Calculations on La6CuAs2 [P-62m] with r2SCAN+rVV10 yield an As NQCC (absolute value) of 11.9 MHz and a highest pure quadrupole resonance frequency of arsenic of 5.97 MHz.

With r²SCAN, we obtain for WFeIr2 [Pmmm] an Ir NQCC (absolute value) of 134 MHz and a highest pure quadrupole resonance frequency of iridium of 67.8 MHz.

Calculations on Ni2IrPd [R-3m] with r²SCAN yield an Ir NQCC (absolute value) of 167 MHz and a highest pure quadrupole resonance frequency of iridium of 83.7 MHz.

Calculations on CaAuIn3 [I4mm] with r²SCAN yield an Au NQCC (absolute value) of 204 MHz and a highest pure quadrupole resonance frequency of gold of 102 MHz.

With r²SCAN, we obtain for SrIr4Zn8 [I4/mmm] an Ir NQCC (absolute value) of 637 MHz and a highest pure quadrupole resonance frequency of iridium of 321 MHz.

With r²SCAN, we obtain for Hf2CuAu [P4mm] an Au NQCC (absolute value) of 184 MHz and a highest pure quadrupole resonance frequency of gold of 91.9 MHz.

With r²SCAN, we obtain for Ba2AuAl4Si3 [P-4m2] an Au NQCC (absolute value) of 328 MHz and a highest pure quadrupole resonance frequency of gold of 164 MHz.

Calculations on Y2NiIr [P2_1/m] with r²SCAN yield an Ir NQCC (absolute value) of 297 MHz and a highest pure quadrupole resonance frequency of iridium of 154 MHz.

Calculations on stannite Cu2HgSiTe4 [I-42m] with r2SCAN+rVV10 yield a Hg NQCC (absolute value) of 64.7 MHz and a highest pure quadrupole resonance frequency of mercury of 32.3 MHz.

Calculations on MgIr4Zn2Ge [P4/mmm] with r²SCAN yield an Ir NQCC (absolute value) of 88.2 MHz and a highest pure quadrupole resonance frequency of iridium of 49.2 MHz.

With r²SCAN, we obtain for K2IrTe3O12 [C2/m] an Ir NQCC (absolute value) of 445 MHz and a highest pure quadrupole resonance frequency of iridium of 244 MHz.

With r²SCAN, we obtain for Ba5Mg4Au4 [I4/m] an Au NQCC (absolute value) of 216 MHz and a highest pure quadrupole resonance frequency of gold of 111 MHz.